Calculated properties

At the HSE12s level, the (110) surface plane of PtPd₄ (I4/m, #87) (13.0 Å thick) (remark: doubtful: it includes the strain energy of another functional's geometry) shows an E_surf of 1.52 J m⁻².
At the PBEsol level, the (10-11) surface of BaGa3 (P63/mmc) (14.5 Å film) shows an E_surf of 0.66 J m⁻².